Computed values

TiPdZn₂ (#216) | HSE06 (remark: doubtful: it includes the strain energy of another functional's geometry) | formation enthalpy -0.45 eV atom⁻¹
Ti3V5Cr16 (P-43m) | SCAN+rVV10 (remark: doubtful: it includes the strain energy of another functional's geometry) | formation enthalpy 0.13 eV atom⁻¹
MgScHfFe (#99) | r2SCAN | formation enthalpy 0.01 eV atom⁻¹
SrPb₃Ba₂B₂N₆ (#107) | PET-MAD-S 1.6 (machine-learned potential) | formation enthalpy -0.53 eV atom⁻¹